First-principles data

[DFT (r2SCAN)] SrRuSb₂(100) (space group No. 129), 6.5 Å thick film: work function = 3.52 eV
[HSEsol] TiPt2Zn2 (space group C2/m), (100) surface, 9.2 Å film: work function = 4.29 eV